Compound & Space group & System & Functional & Remark & Result \\
\hline
CaTiO$_2$S & P4/mmm & in the CaTiO$_2$Se lattice & PBE & - & average nearest-neighbor distance ⟨d$_{NN}$⟩ 2.258 angstrom; average distance from the S site to its 6 nearest neighbors 2.725 angstrom \\
PbNdV$_2$O$_5$ & P4/mmm & - & r2SCAN+rVV10 & doubtful & magnetic moment 0.7 μ_B/atom \\
ordered Mg$_{0.625}$Zn$_{0.375}$S & R3m & - & PBE & - & orientationally averaged effective hole mass (harmonic average) 0.960 m₀ \\
ordered InAl$_{0.5}$Ga$_{0.5}$S$_3$ & P$\bar{6}$m2 & - & SevenNet-0 (machine-learned potential) & - & lowest zone-centre optic mode frequency (negative when imaginary) -66.16 cm^-1 \\
CdSn$_4$S$_5$ & I4/mmm & (001)-plane biaxial strain: -0.75% & vdW-DF-C09 & - & ΔE vs. the undeformed cell 1.277 meV per atom; mean biaxial stress (tension positive) -1.208 GPa \\
HgTe & P3$_2$21 & - & rev-vdW-DF2 & - & lowest zone-centre optic mode frequency (negative when imaginary) 24.03 cm^-1 \\
CsVI$_3$ & P6$_3$/mmc & antiferromagnetic order between adjacent (10$\bar{1}$0) planes & r2SCAN & - & density ρ 4.619 g/cm3; average nearest-neighbor distance ⟨d$_{NN}$⟩ 3.115 angstrom \\
Sc$_2$Ge$_2$Te$_5$ & P$\bar{3}$m1 & +3% [1$\bar{1}$00] uniaxial strain & rev-vdW-DF2 & - & mean transverse strain ε$_{trans}$ -0.719 % \\
MnZnS$_2$ & Cm & biaxially strained by +1% in the (001) plane, cell otherwise fixed & PBE & - & magnetic moment 0.0 μ_B/atom \\
ZrGe$_2$SiO$_8$ & P3m1 & - & HSE06 & - & calculated direct gap E$_g$,dir 5.115 eV \\
α-AlH$_3$ & - & (0001)-plane biaxial strain: -2.4% & PBEsol & - & lowest zone-centre optic mode frequency (negative when imaginary) 280.4 cm^-1 \\
Heusler Ni$_2$CuSn & - & - & optB88-vdW & - & density of states at the Fermi level 0.570 states/eV per atom; mean carrier speed at the Fermi energy 6.057 10⁵ m/s \\